gaseous CF3CH2CH3, name: 1,1,1-trifluoropropane by ωB97M-V//ωB97X-D3(BJ) => C 2p share of the orbital emptied by vertical ionization 44 %, F 2p share of the orbital emptied by vertical ionization 30 %, H 1s share of the orbital emptied by vertical ionization 20 %, root-mean-square radius of the orbital emptied by vertical ionization 1.8 Å